Formula  Space group  Theory  Electrical resistivity at 300 K [μΩ-cm]
LiIr2As  Fm-3m  DFT-r2SCAN  21.7
TbCoGeH2  P6_3/mmc  DFT-r2SCAN  38.4
ScTi2VB8  Fmmm  DFT-PBEsol  9.2
Mg3B2O2  R-3m  DFT-r2SCAN  45.6
BiSc2O2  I4/mmm  DFT-PBEsol  35.0
SmPd4Ag5  P4/mmm  DFT-r2SCAN  7.5
Mg2BC  R3m  DFT-PBEsol  8.1
Rb2KAg9Au6  Cmmm  DFT-r2SCAN  14.9